Simulation summary

Formula & System & Functional & Remark & Ge(central)–H(leaving) Wiberg index & q_IAO(central Ge) [e] & Leaving-hydrogen IAO charge [e] & Wiberg bond order of the Ge–O bond being formed \\
\hline
transition state in the aqueous oxidation of the Ge-H bond of Ge(GeH3)3-H (a cluster model of germanium) by H2O2 with HF & 3 further explicit waters, etchant at 1 mol/L, its parts already together, one-step oxidation; at this point: Ge-O forms, H-O forms, Ge-H breaks, O-O breaks and H transfer & ωB97M-V/SMD//B3LYP-D4 & probably too high, as this functional overestimates saddles with a long O-O bond & 0.67 & 0.07 & 0.03 & 0.11 \\